MACE-MPA-0 (machine-learned potential) gives the point defect Ga_{Al}⁰ (site 2 of 4) in rhombohedral Al4GaSb5 in R3m (40-atom simulation cell, with respect to the elemental phases) a formation energy of -0.01 eV.
LDA predicts that the point defect V_{W}⁰ (6-fold site) in trigonal WHfN2 in P3 (36-atom simulation cell, with respect to the elemental phases) (remark: doubtful: it includes the strain energy of another functional's geometry) has a formation energy of 3.61 eV.
r2SCAN predicts that the point defect Te_{i}⁰ in orthorhombic ZrBaTe6 in Amm2 (32-atom simulation cell, with respect to the elemental phases) (remark: doubtful: it includes the strain energy of another functional's geometry) has a formation energy of 1.99 eV.
SevenNet-l3i5+D3(BJ) (machine-learned potential) gives the point defect V_{Sn}⁰ in trigonal Sn2MgBr6 in P-31m (27-atom simulation cell, with respect to the elemental phases) a formation energy of 1.30 eV.
PET-OMAD-S (machine-learned potential) gives a neutral Hf vacancy in Hf2Zr2MoC5 in R-3m (30-atom cell, from the pure elements) a formation energy of 7.92 eV.
SevenNet-0 (machine-learned potential) predicts that the point defect V_{Ru}⁰ in rhombohedral Al4CuRu in R-3m (24-atom simulation cell, with respect to the elemental phases) has a formation energy of 1.15 eV.
SevenNet-l3i5 (machine-learned potential) gives the point defect Sc_{Al}⁰ in monoclinic AlInSc2N4 in Cm (32-atom simulation cell, with respect to the elemental phases) a formation energy of -1.87 eV.
PET-MAD-S 1.6+D3(BJ) (machine-learned potential) gives the point defect V_{S}⁰ (site 3 of 7) in trigonal Sn3HfS7Se in P3m1 (36-atom simulation cell, with respect to the elemental phases) a formation energy of 1.92 eV.